DFT results

formula, space group, system, method, remark, substitution energy [eV]
In3GaAs2Sb2, Pmm2, "Pb substituting for In (site 2 of 2), 1 in 12", N12, doubtful: it includes the strain energy of another functional's geometry, 0.94